Calculated properties

the reactant complex of the gas-phase ligand exchange Mo(CH3)F5 + Al(CH3)3 → Mo(CH3)2F4 + Al(CH3)2F, singlet by ωB97X-D3(BJ) => Al–F distance (bond formed in the reaction) 2.00 Å, Mayer bond order of the Al–F bond formed in the reaction 0.27
an intermediate of the gas-phase ligand exchange AlF3 + Al(N(CH3)2)3 → Al(N(CH3)2)F2 + Al(N(CH3)2)2F, singlet, with both the old and the new bonds by ωB97X-D3(BJ) => d(Al–F) for the bond broken by the reaction 1.79 Å, Mayer bond order for the aluminum–fluorine bond that undergoes cleavage in the reaction 0.67, d(Al–N) for the bond broken by the reaction 1.98 Å, Mayer bond order for the aluminum–nitrogen bond that undergoes cleavage in the reaction 0.65, Al–N distance (bond formed in the reaction) 1.89 Å, Mayer bond order of the Al–N bond formed in the reaction 0.75
homogeneous gas reaction in which IrH₃F₃ and AlH₃ swap ligands to yield IrH₄F₂ and AlH₂F by ωB97X-D3(BJ) => Al-F bond length in the second product (bond formed by the reaction) 1.66 Å, Mayer bond order of the second product's new aluminum–fluorine bond 1.08, Al Hirshfeld charge (product 2) 0.61 e
post-reactive complex for Ga(CH₃)F₂ + Al(CH₃)₃ → Ga(CH₃)₂F + Al(CH₃)₂F (ligand exchange, gas phase), spin multiplicity 1 by ωB97X-D3(BJ) => Al–F distance (bond formed in the reaction) 1.81 Å, Mayer bond order of the Al–F bond formed in the reaction 0.62